Simulation summary

Ba2W3O10 [C2/m, #12], (001) facet by r²SCAN -> surface energy 0.67 J/m2
U2PtC2 [I4/mmm, #139] by r²SCAN -> spectral width of the hyperbolic region 0.00 eV, C* 3, L* 73.3, CIE a* -2, b* 1, smallest principal plasma frequency ħω_p 1.61 eV
Ag2GaAlS4 [I-4, #82], (101) facet by r²SCAN -> surface energy 0.47 J/m2
CaVO2 [R-3m, #166] by Boltzmann equation in the hybrid HSE06 (remark: without scattering by spins) -> κL anisotropy (max/min) at 300 K from the HSE06 phonon BTE 1.25, lattice thermal conductivity along the least conductive direction at 300 K (BTE, HSE06) 23.81 W/m-K, HSE06 lattice thermal conductivity κ_lat at 300 K, averaged over x, y and z 27.79 W/m-K
MgHgZn2Se4 [I-42m, #121], temperature: 300, mass of: Hg, mass: 112.4 by Boltzmann equation in r²SCAN+rVV10, with Hg's mass set to 112.4 -> wave-like tunneling fraction of the lattice thermal conductivity at 300 K from the Boltzmann transport equation in r2SCAN with the mass of one element altered 3.92 %, relative weight of four-phonon processes in the scattering of heat-conducting phonons at 300 K after changing the mass of one atomic species (r2SCAN Boltzmann transport) 26.2 %, Λ50 at 300 K (phonon BTE, r2SCAN, mass of one element changed) 39.2 nm, κph,a (300 K, r2SCAN BTE, modified mass for one atomic species) 3.22 W/m-K, κl,b (300 K, BTE, r2SCAN, mass substitution on one element) 3.22 W/m-K, c-axis lattice thermal conductivity at 300 K from the Boltzmann transport equation in r2SCAN with the atomic mass of one element altered 2.47 W/m-K
BiSb3Te6 [R3m, #160] by HSE06 -> m*_DOS,e (HSE06) 0.42 m_0, electron Fermi-surface complexity factor calculated with the HSE06 hybrid functional 4.9, effective mass m* of electrons along the axis of smallest mass from the HSE06 hybrid functional 0.12 m_0, largest principal electron effective mass (HSE06) 0.30 m_0, smallest HSE06 direct gap between the first and second conduction bands near the band edge 0.01 eV, assured electron Fermi-surface complexity factor Nv*K* at the HSE06 level 4.9
Ba4In2Te2S5 [P4/mbm, #127] by HSEsol (remark: without LO-TO splitting) -> highest optical phonon frequency at Γ 364 1/cm
La12Ni6Pb [Im-3], (211) surface, no spin by r²SCAN -> work function φ 2.71 eV
Hf2Ti2C3 [R-3m, #166] by linear response in PBEsol -> electron-phonon interaction constant λ 0.24
CoFeO(PO4) [Pnma, #62] by r²SCAN+U -> phonon mean free path at 50% cumulative lattice thermal conductivity at 300 K (BTE, r2SCAN+U) 20.7 nm, Γ_4ph/Γ_total of heat-carrying phonons at 300 K (r2SCAN+U, BTE) 11.3 %
spinel LiTi2O4, (310) facet by r²SCAN -> surface energy 1.31 J/m2
TlMoF4 [C2/c, #15], (100) facet by r²SCAN+U (remark: may be polar) -> surface energy 1.07 J/m2